Relaxed structures from a DFT study of Si on Al's site at the Sb core of the 30° Shockley partial in AlSb (F-43m)

They can include metastable forms and reference structures, such as a clean host or a free molecule. Learned potentials proposed many of the starting structures, and made any amorphous part.

The defect in the dipole's cell (Al287Sb288Si, charge -1), relaxed in r2SCAN:
576
Lattice="23.3494 -21.4254 1.0394 22.1577 21.4254 -0.9375 0 0 17.4789" pbc="T T T"
Sb 13.611 10.246 -0.401
Al 16.152 11.129 -0.262
Al 31.338 11.142 -0.336
Sb 18.727 6.679 -0.213
Sb 26.317 6.677 -0.177
Al 21.257 7.561 -0.176
Al 28.833 7.575 -0.236
Sb 21.227 10.236 -0.188
Sb 28.811 10.251 -0.233
Al 23.753 11.122 -0.181
Sb 16.18 13.811 -0.233
Al 18.72 14.698 -0.154
Al 26.27 14.685 -0.165
Al 18.796 4.006 -0.142
Al 26.39 4.004 -0.119
Sb 23.75 13.798 -0.144
Sb 18.79 17.375 -0.062
Sb 26.296 17.362 -0.09
Al 16.566 0.443 0.041
Al 24.003 0.436 0.037
Al 21.329 18.282 -0.033
Sb 14.116 -0.514 0.135
Al 14.224 -3.199 0.243
Sb 11.818 -4.31 0.33
Al 29.272 -3.114 0.251
Sb 31.912 -7.561 0.42
Sb 34.465 -3.907 0.415
Al 34.443 -6.612 0.523
Sb 9.084 -7.623 0.689
Al 6.64 -3.147 0.792
Al 37.025 -3.062 0.91
Sb 6.705 -0.458 0.941
Al 4.258 0.481 1.049
Sb 44.901 -0.463 1.167
Al 42.402 0.449 1.231
Sb 4.612 3.14 1.32
Sb 37.194 -0.401 1.365
Al 7.186 3.996 1.398
Sb 7.241 6.68 1.494
Al 37.577 4.094 1.611
Sb 37.615 6.757 1.645
Al 9.791 7.542 1.699
Sb 12.429 3.033 1.822
Sb 35.072 3.265 1.807
Al 32.589 7.623 1.803
Sb 32.559 10.282 1.845
Al 12.343 11.17 1.759
Si 10.924 -6.189 1.853
Al 14.953 3.983 1.948
Sb 14.905 6.667 1.865
Sb 30.095 6.685 1.94
Sb 17.426 10.24 1.936
Sb 10.433 -0.853 2.03
Al 30.16 4.009 2.004
Sb 22.522 6.667 2.018
Al 17.441 7.56 1.958
Al 25.043 7.55 2.009
Sb 25.004 10.219 2
Al 19.96 11.126 1.995
Al 27.52 11.106 1.96
Sb 19.974 13.804 2.034
Sb 27.443 13.767 2.032
Sb 32.743 -0.448 2.119
Sb 20.075 3.111 2.065
Sb 27.655 3.11 2.07
Al 22.596 3.995 2.08
Al 22.503 14.696 2.055
Sb 22.557 17.373 2.146
Al 25.084 18.277 2.124
Sb 25.304 -0.458 2.217
Al 12.761 0.387 2.241
Al 20.237 0.443 2.239
Al 27.814 0.438 2.18
Sb 17.732 -0.452 2.286
Sb 20.401 -18.296 2.391
Al 22.921 -17.391 2.355
Sb 22.993 -14.715 2.435
Al 25.521 -13.825 2.448
Al 22.984 -6.689 2.441
Sb 22.932 -4.015 2.369
Al 17.88 -3.125 2.392
Al 25.452 -3.129 2.376
Al 17.97 -13.798 2.497
Sb 17.974 -11.129 2.518
Sb 25.547 -11.147 2.476
Al 28.079 -10.262 2.526
Al 20.489 -10.246 2.474
Sb 20.463 -7.573 2.452
Sb 28.073 -7.583 2.496
Al 15.415 -6.687 2.484
Sb 15.377 -4.021 2.494
Sb 30.566 -4.009 2.478
Al 33.092 -3.072 2.531
Al 12.913 -10.278 2.62
Al 30.605 -6.687 2.579
Al 10.438 -3.63 2.561
Al 35.057 0.726 2.617
Sb 33.166 -11.184 2.687
Sb 12.91 -7.605 2.74
Sb 35.715 -7.556 2.74
Al 7.777 -6.771 2.867
Sb 7.842 -4.108 2.927
Al 38.264 -6.7 2.981
Al 8.223 0.419 2.995
Sb 38.324 -4.02 3.07
Al 40.887 -3.142 3.171
Sb 3.083 -0.464 3.24
Al 0.592 0.456 3.301
Sb 41.151 -0.472 3.397
Al 38.654 0.406 3.5
Sb 8.506 3.061 3.566
Sb 38.801 3.108 3.743
Al 36.362 7.638 3.847
Al 11.077 3.899 3.936
Sb 11.077 6.607 3.912
Al 33.871 4.187 4.005
Sb 33.829 6.825 3.996
Al 13.608 7.548 4.026
Sb 13.611 10.245 3.97
Al 31.304 11.161 4.05
Al 28.835 7.572 4.132
Sb 28.796 10.242 4.133
Al 16.15 11.135 4.109
Sb 16.171 13.82 4.141
Sb 16.254 3.108 4.174
Sb 31.427 3.113 4.176
Al 18.788 3.997 4.232
Al 26.387 3.999 4.249
Sb 18.721 6.673 4.159
Sb 26.32 6.673 4.191
Al 21.252 7.557 4.196
Sb 21.226 10.233 4.182
Al 23.752 11.123 4.19
Sb 23.737 13.8 4.242
Al 18.711 14.699 4.223
Al 26.25 14.697 4.227
Al 31.522 0.416 4.329
Sb 23.875 3.107 4.274
Sb 18.769 17.376 4.321
Sb 26.329 17.376 4.287
Al 21.307 18.28 4.344
Sb 21.537 -0.456 4.413
Sb 29.022 -0.458 4.41
Al 16.403 0.444 4.438
Al 24.04 0.437 4.394
Sb 24.166 -18.291 4.535
Al 21.66 -3.128 4.544
Al 19.146 -17.396 4.592
Al 26.704 -17.388 4.551
Sb 26.782 -14.711 4.636
Al 21.731 -13.822 4.627
Sb 24.258 -7.58 4.633
Al 19.186 -6.695 4.634
Sb 19.151 -4.021 4.574
Sb 26.732 -4.023 4.584
Al 29.257 -3.121 4.628
Sb 13.876 -0.47 4.551
Sb 19.213 -14.717 4.664
Al 29.323 -13.829 4.706
Sb 21.75 -11.144 4.655
Sb 29.361 -11.144 4.724
Al 24.274 -10.256 4.657
Al 16.711 -10.247 4.709
Sb 16.664 -7.579 4.681
Al 26.786 -6.697 4.665
Al 14.093 -3.137 4.677
Sb 14.195 -11.126 4.796
Al 31.901 -10.254 4.846
Sb 31.917 -7.558 4.788
Sb 34.484 -3.905 4.779
Al 11.643 -6.691 4.929
Al 34.451 -6.611 4.889
Sb 11.602 -4.001 4.928
Sb 9.124 -7.6 5.012
Al 6.697 -3.149 5.149
Sb 6.98 -0.469 5.236
Al 35.117 0.725 5.232
Al 37.067 -3.095 5.259
Al 4.453 0.451 5.377
Sb 44.821 -0.462 5.563
Al 42.324 0.45 5.638
Sb 37.432 -0.469 5.713
Sb 4.64 3.126 5.678
Al 7.201 3.996 5.739
Sb 7.25 6.681 5.849
Al 37.605 4.093 5.947
Sb 37.625 6.755 6.01
Sb 35.117 3.24 6.133
Al 9.797 7.543 6.059
Al 12.343 11.173 6.128
Sb 12.398 3.042 6.215
Sb 14.897 6.66 6.24
Al 32.58 7.637 6.208
Sb 32.565 10.293 6.219
Al 14.943 3.975 6.328
Al 30.149 4.012 6.343
Sb 30.089 6.686 6.311
Al 17.436 7.555 6.329
Sb 17.424 10.235 6.303
Al 27.53 11.113 6.331
Sb 20.082 3.112 6.432
Sb 27.645 3.109 6.44
Al 22.602 3.998 6.449
Sb 22.528 6.671 6.386
Al 25.05 7.556 6.375
Sb 25.011 10.228 6.37
Al 19.959 11.122 6.364
Sb 19.969 13.799 6.406
Sb 27.513 13.782 6.381
Al 22.494 14.696 6.433
Sb 32.963 -0.388 6.471
Sb 22.56 17.373 6.509
Al 25.084 18.286 6.483
Sb 17.759 -0.46 6.587
Sb 25.272 -0.463 6.609
Al 20.257 0.442 6.572
Al 27.771 0.436 6.581
Al 22.909 -17.39 6.728
Sb 22.927 -4.018 6.744
Al 25.446 -3.132 6.75
Sb 20.384 -18.296 6.764
Sb 22.987 -14.713 6.805
Al 25.515 -13.816 6.819
Sb 25.549 -11.139 6.845
Al 20.49 -10.247 6.844
Sb 20.46 -7.574 6.822
Al 22.982 -6.692 6.81
Sb 15.385 -4.045 6.831
Sb 30.593 -3.987 6.841
Al 17.882 -3.133 6.75
Al 12.667 0.42 6.799
Al 17.977 -13.797 6.862
Sb 17.973 -11.127 6.889
Al 28.083 -10.253 6.897
Sb 28.084 -7.573 6.864
Al 15.414 -6.72 6.892
Al 30.618 -6.671 6.945
Al 33.123 -3.038 6.887
Al 12.938 -10.289 7.01
Sb 33.168 -11.184 7.054
Sb 12.919 -7.639 7.06
Sb 35.711 -7.554 7.113
Al 7.871 -6.769 7.229
Al 10.372 -3.273 7.2
Sb 7.861 -4.106 7.318
Al 38.258 -6.695 7.363
Sb 38.305 -4.013 7.469
Sb 3.127 -0.454 7.533
Al 40.865 -3.131 7.555
Al 0.629 0.458 7.618
Al 8.001 0.482 7.555
Sb 10.37 -0.659 7.815
Sb 41.057 -0.454 7.821
Al 38.552 0.482 7.961
Sb 8.462 3.112 7.955
Sb 38.783 3.157 8.129
Al 36.368 7.616 8.224
Al 11.056 3.921 8.323
Al 33.868 4.065 8.348
Sb 11.065 6.622 8.287
Sb 13.611 10.249 8.339
Sb 33.854 6.735 8.354
Al 13.604 7.553 8.397
Al 31.3 11.145 8.42
Sb 16.276 3.11 8.541
Sb 31.393 3.138 8.535
Sb 18.73 6.682 8.527
Al 28.827 7.559 8.506
Sb 28.793 10.23 8.504
Al 16.153 11.131 8.478
Sb 16.178 13.813 8.509
Al 31.608 0.476 8.615
Sb 23.872 3.106 8.647
Al 18.8 4.009 8.598
Al 26.386 3.999 8.622
Sb 26.311 6.671 8.563
Al 21.26 7.563 8.565
Sb 21.23 10.238 8.553
Al 23.756 11.124 8.561
Sb 23.756 13.799 8.604
Al 18.717 14.699 8.592
Al 26.278 14.688 8.58
Sb 29.101 -0.449 8.744
Sb 18.787 17.376 8.68
Sb 26.298 17.364 8.652
Al 21.326 18.284 8.71
Sb 21.49 -0.453 8.794
Al 24.001 0.434 8.777
Al 16.571 0.451 8.782
Sb 24.175 -18.29 8.895
Al 26.713 -17.39 8.906
Sb 19.138 -4.017 8.948
Sb 26.746 -4.015 8.949
Al 21.649 -3.125 8.916
Sb 14.117 -0.495 8.871
Al 19.145 -17.391 8.969
Sb 19.212 -14.714 9.035
Sb 26.785 -14.713 8.997
Al 21.731 -13.82 8.999
Sb 21.755 -11.144 9.023
Al 24.278 -10.254 9.026
Sb 24.266 -7.578 8.999
Al 19.198 -6.692 9.012
Al 26.794 -6.691 9.032
Al 14.145 -3.179 9.031
Al 29.273 -3.116 8.989
Al 29.328 -13.838 9.069
Sb 29.361 -11.151 9.092
Al 16.71 -10.255 9.088
Sb 16.688 -7.583 9.071
Sb 14.196 -11.145 9.189
Al 31.899 -10.258 9.214
Sb 31.912 -7.561 9.158
Sb 11.713 -4.242 9.241
Sb 34.464 -3.907 9.155
Al 11.691 -6.873 9.283
Al 34.443 -6.611 9.262
Sb 9.136 -7.626 9.395
Al 6.646 -3.154 9.518
Al 37.025 -3.061 9.65
Sb 6.7 -0.459 9.675
Al 4.252 0.483 9.788
Sb 44.9 -0.461 9.908
Al 42.401 0.45 9.971
Sb 37.195 -0.4 10.104
Sb 4.609 3.142 10.059
Al 7.179 4.009 10.134
Sb 7.238 6.69 10.233
Al 37.58 4.087 10.353
Sb 37.621 6.746 10.395
Al 9.79 7.545 10.44
Sb 35.073 3.264 10.549
Al 32.591 7.633 10.546
Al 12.343 11.172 10.5
Sb 12.441 3.068 10.564
Sb 14.911 6.68 10.606
Sb 32.576 10.291 10.58
Sb 10.438 -0.676 10.74
Al 14.968 4.001 10.69
Al 30.162 4.01 10.745
Sb 30.099 6.685 10.681
Al 17.448 7.568 10.699
Al 25.05 7.559 10.75
Sb 17.43 10.246 10.676
Sb 25.017 10.232 10.741
Al 19.964 11.13 10.736
Al 27.537 11.118 10.7
Sb 27.532 13.789 10.746
Sb 20.077 3.113 10.806
Sb 27.656 3.111 10.81
Al 22.599 3.999 10.82
Sb 22.528 6.673 10.758
Sb 19.98 13.807 10.777
Al 22.511 14.698 10.8
Sb 32.742 -0.448 10.86
Al 27.815 0.439 10.919
Sb 22.559 17.375 10.887
Al 25.086 18.279 10.864
Sb 17.732 -0.454 11.027
Sb 25.306 -0.457 10.956
Al 12.823 0.44 10.992
Al 20.238 0.444 10.98
Sb 20.4 -18.295 11.13
Al 22.92 -17.39 11.094
Sb 22.941 -4.016 11.104
Al 17.877 -3.129 11.133
Al 25.458 -3.128 11.114
Sb 22.991 -14.714 11.174
Al 17.974 -13.805 11.235
Al 25.52 -13.824 11.187
Sb 25.546 -11.146 11.215
Al 20.497 -10.249 11.212
Sb 20.479 -7.577 11.191
Sb 28.072 -7.583 11.234
Al 22.995 -6.69 11.178
Sb 15.38 -4.039 11.229
Sb 30.566 -4.009 11.218
Sb 17.984 -11.138 11.257
Al 28.078 -10.261 11.266
Al 15.428 -6.719 11.273
Al 30.605 -6.687 11.318
Al 33.091 -3.072 11.271
Sb 33.165 -11.182 11.427
Al 12.952 -10.282 11.409
Al 10.411 -3.295 11.353
Al 35.057 0.726 11.357
Sb 12.932 -7.626 11.477
Sb 35.712 -7.555 11.48
Al 7.893 -6.759 11.606
Sb 7.891 -4.093 11.65
Al 38.261 -6.699 11.722
Al 8.167 0.451 11.745
Sb 38.322 -4.019 11.81
Al 40.884 -3.14 11.912
Sb 3.083 -0.462 11.982
Al 0.591 0.457 12.042
Sb 41.151 -0.471 12.137
Al 38.655 0.405 12.241
Sb 8.502 3.08 12.303
Sb 38.802 3.105 12.488
Al 36.368 7.636 12.599
Al 11.081 3.902 12.685
Al 33.871 4.191 12.745
Sb 11.075 6.61 12.655
Sb 33.833 6.828 12.737
Sb 13.611 10.247 12.71
Al 13.609 7.55 12.767
Al 16.15 11.136 12.849
Al 31.32 11.157 12.793
Sb 16.256 3.109 12.915
Sb 31.429 3.115 12.917
Sb 18.725 6.675 12.899
Sb 26.324 6.677 12.931
Al 21.256 7.561 12.936
Al 28.839 7.577 12.872
Sb 21.233 10.237 12.921
Sb 28.807 10.247 12.872
Al 23.761 11.127 12.931
Sb 16.17 13.82 12.88
Sb 23.878 3.111 13.014
Al 18.791 4 12.972
Al 26.39 4.003 12.988
Sb 23.775 13.804 12.973
Al 18.711 14.7 12.961
Al 26.303 14.694 12.952
Sb 26.344 17.376 13.018
Sb 29.023 -0.457 13.15
Al 24.042 0.441 13.133
Al 31.522 0.419 13.069
Sb 18.769 17.377 13.06
Al 21.307 18.281 13.083
Sb 21.54 -0.453 13.152
Al 16.407 0.443 13.181
Sb 24.165 -18.289 13.275
Al 19.146 -17.395 13.333
Al 26.703 -17.387 13.291
Sb 19.173 -4.022 13.301
Sb 26.734 -4.022 13.324
Al 21.674 -3.125 13.278
Sb 13.881 -0.476 13.3
Sb 19.213 -14.716 13.407
Sb 26.781 -14.71 13.377
Al 21.731 -13.821 13.368
Al 29.321 -13.827 13.448
Sb 21.75 -11.144 13.398
Al 16.72 -10.251 13.447
Al 24.274 -10.256 13.397
Sb 16.709 -7.588 13.437
Sb 24.261 -7.58 13.375
Al 19.211 -6.696 13.377
Al 26.789 -6.697 13.406
Al 14.101 -3.148 13.409
Al 29.258 -3.12 13.368
Sb 29.359 -11.143 13.465
Sb 31.915 -7.558 13.528
Sb 34.483 -3.905 13.52
Sb 14.215 -11.14 13.571
Al 31.9 -10.253 13.587
Al 34.449 -6.611 13.63
Sb 11.602 -4.037 13.6
Al 11.735 -6.751 13.725
Sb 9.185 -7.603 13.758
Al 6.715 -3.158 13.879
Al 37.065 -3.095 13.999
Sb 6.981 -0.476 13.986
Al 35.117 0.725 13.972
Al 4.452 0.45 14.12
Sb 44.821 -0.461 14.303
Al 42.324 0.452 14.378
Sb 4.641 3.125 14.418
Sb 37.431 -0.469 14.454
Al 7.2 3.995 14.488
Sb 7.25 6.68 14.591
Al 37.606 4.092 14.691
Sb 37.628 6.751 14.759
Al 9.797 7.543 14.803
Sb 35.117 3.241 14.872
Al 32.592 7.663 14.946
Sb 32.618 10.319 14.949
Al 12.343 11.173 14.869
Sb 12.396 3.03 14.96
Sb 14.896 6.656 14.98
Sb 17.424 10.235 15.042
Al 14.94 3.969 15.068
Al 30.153 4.024 15.082
Sb 22.532 6.674 15.126
Sb 30.1 6.701 15.051
Al 17.435 7.554 15.068
Al 25.054 7.56 15.115
Sb 25.02 10.233 15.111
Al 19.96 11.122 15.102
Al 27.542 11.117 15.07
Sb 19.977 13.8 15.138
Sb 27.546 13.786 15.126
Sb 32.962 -0.388 15.212
Sb 20.084 3.115 15.172
Sb 27.65 3.115 15.179
Al 22.605 4.001 15.189
Al 22.505 14.696 15.158
Sb 22.566 17.373 15.242
Al 25.092 18.283 15.217
Sb 17.764 -0.462 15.327
Sb 25.275 -0.459 15.348
Al 20.26 0.445 15.311
Al 27.774 0.442 15.32
Sb 20.384 -18.294 15.506
Al 22.909 -17.389 15.47
Sb 22.987 -14.712 15.547
Sb 15.43 -4.081 15.528
Sb 22.93 -4.016 15.485
Al 17.901 -3.136 15.47
Al 25.448 -3.129 15.49
Al 12.659 0.402 15.549
Al 17.977 -13.792 15.605
Al 25.514 -13.816 15.56
Sb 17.973 -11.124 15.637
Sb 25.548 -11.138 15.586
Al 28.082 -10.253 15.639
Al 20.489 -10.246 15.587
Sb 20.472 -7.573 15.569
Sb 28.082 -7.572 15.606
Al 15.323 -6.773 15.583
Al 22.989 -6.69 15.554
Sb 30.591 -3.987 15.582
Al 33.122 -3.038 15.628
Al 12.96 -10.116 15.719
Al 30.617 -6.671 15.687
Sb 33.167 -11.184 15.795
Sb 35.71 -7.554 15.852
Al 7.907 -6.748 15.95
Al 10.372 -3.3 15.872
Sb 12.829 -7.497 15.997
Al 38.257 -6.695 16.102
Sb 7.86 -4.098 16.064
Sb 38.305 -4.013 16.208
Al 40.865 -3.131 16.294
Sb 3.128 -0.456 16.274
Al 8.025 0.46 16.305
Al 0.631 0.457 16.357
Sb 10.383 -0.702 16.587
Sb 41.057 -0.454 16.56
Al 38.552 0.481 16.702
Sb 8.467 3.097 16.693
Sb 38.785 3.155 16.872
Sb 11.066 6.617 17.027
Al 36.362 7.645 16.955
Al 11.056 3.913 17.068
Al 33.869 4.07 17.086
Sb 33.857 6.74 17.09
Al 13.603 7.549 17.137
Sb 16.273 3.103 17.281
Sb 31.393 3.141 17.273
Al 31.608 0.478 17.354
Sb 23.875 3.109 17.386
Sb 21.492 -0.452 17.533
Sb 29.101 -0.447 17.484
Sb 24.177 -18.291 17.634
Al 26.715 -17.391 17.647
Al 19.145 -17.389 17.711
Sb 26.786 -14.714 17.737
Al 21.73 -13.818 17.741
Sb 24.265 -7.577 17.746
Al 19.184 -6.691 17.746
Sb 19.138 -4.015 17.683
Sb 26.744 -4.014 17.691
Al 21.647 -3.124 17.656
Sb 19.212 -14.711 17.778
Al 29.33 -13.84 17.812
Sb 29.361 -11.153 17.833
Sb 21.753 -11.142 17.767
Al 24.276 -10.253 17.768
Al 16.697 -10.238 17.831
Sb 16.67 -7.569 17.771
Al 26.793 -6.69 17.775
Sb 14.177 -11.113 17.888
Al 31.899 -10.258 17.955
